Compound & Case & Method & Remark & Adsorption energy (negative if bound) [eV] \\
\hline
MeCHO adsorbed on amorphous HfO2 with 6.7 OH per nm² & coverage 0.84 per nm², intact & HSE06-D3//r²SCAN+rVV10 & not checked against measurements; one small patch, and a learned potential made the glass; a bond of the surface opens & -1.22 \\